[DD-r2SCAN] β-Si3N4, Si vacancy complexed with the H interstitial, net spin 0 μB at charge -1 and 1 μB at charge -2, in a metastable form at charge -1 (remark: a lower electronic state was found; one charge is never the lowest (negative U); such barriers missed their lab check, and real ones can be far lower): classical capture barrier from the configuration-coordinate curves (hole capture at charge -2) = 0.10 eV, Marcus capture barrier (hole capture at charge -2) = 0.05 eV
[HISS] HfZrO4 in No. 7, oxygen divacancy, on the O site with 2 Hf + 1 Zr neighbours at a mean 2.11 Å and the O site with 2 Hf + 2 Zr neighbours at a mean 2.19 Å, net spin 1 μB at charge +3 and 0 μB at charge +2, in a metastable form at charge +3 (remark: one charge is never the lowest (negative U); the pair isn't bound at some charges; from an extrapolated curve; such barriers missed their lab check, and real ones can be far lower): classical capture barrier from the configuration-coordinate curves (electron capture at charge +3) = 0.45 eV
[DD-r2SCAN] c-Si, substitutional Ge complexed with substitutional Zn, net spin 2 μB at charge 0 and 1 μB at charge -1 (remark: the spin is unsure; from an extrapolated curve; such barriers missed their lab check, and real ones can be far lower): classical capture barrier from the configuration-coordinate curves (electron capture at charge 0) = 1.57 eV, Marcus capture barrier (electron capture at charge 0) = 1.29 eV, classical capture barrier from the configuration-coordinate curves (hole capture at charge -1) = 0.12 eV, Marcus capture barrier (hole capture at charge -1) = 0.09 eV
[HISS] 3C-SiC in No. 216, Rh replacing Si, net spin 1 μB at charge 0 and 2 μB at charge -1 (remark: such barriers missed their lab check, and real ones can be far lower): classical capture barrier from the configuration-coordinate curves (electron capture at charge 0) = 0.00 eV, Marcus capture barrier (electron capture at charge 0) = 0.00 eV
[DFT-HSE06] monoclinic ZrO2 in No. 14, N interstitial, net spin 0 μB at charge +5 and 1 μB at charge +4, in a metastable form at charge +5 (remark: a lower electronic state was found; one charge is never the lowest (negative U); an unsure charge correction; the host also self-traps holes; such barriers missed their lab check, and real ones can be far lower): classical capture barrier from the configuration-coordinate curves (hole capture at charge +4) = 0.25 eV, Marcus capture barrier (hole capture at charge +4) = 0.21 eV
[DFT-HSE06] α-GaN, P replacing N complexed with a Ga vacancy, net spin 0 μB at charge -1 and 1 μB at charge -2 (remark: the same atoms are lower as another defect; a lower electronic state was found; such barriers missed their lab check, and real ones can be far lower): classical capture barrier from the configuration-coordinate curves (electron capture at charge -1) = 0.05 eV, Marcus capture barrier (electron capture at charge -1) = 0.01 eV
[DFT-HSE06] rutile (TiO2), Ni replacing Ti, net spin 2 μB at charge +2 and 1 μB at charge +1 (remark: the same atoms are lower as another defect; the spin is unsure; one charge is never the lowest (negative U); depends on the cell's size; from an extrapolated curve; such barriers missed their lab check, and real ones can be far lower): classical capture barrier from the configuration-coordinate curves (electron capture at charge +2) = 1.26 eV, Marcus capture barrier (electron capture at charge +2) = 0.90 eV
[DD-r2SCAN] sapphire (Al2O3), Fe interstitial, net spin 2 μB at charge +2 and 3 μB at charge +1, in a metastable form at charge +2 (remark: a lower electronic state was found; from an extrapolated curve; such barriers missed their lab check, and real ones can be far lower): classical capture barrier from the configuration-coordinate curves (hole capture at charge +1) = 2.37 eV